{"formula": "CaBi4O6Br2", "sg": "I4/mmm", "xc": "r²SCAN+D3(BJ)", "density [g/cm^3]": 7.826, "average nearest-neighbor distance [Å]": 2.393, "cell length a [Å]": 3.904, "cell length c [Å]": 31.51, "average nearest-neighbor distance at the 8-coordinate Ca site [Å]": 2.442}
{"formula": "tetragonal Zn2HgS2Te", "sg": "No. 119", "case": "at 6 GPa", "xc": "AM05", "CBM effective mass [m_e]": 0.10}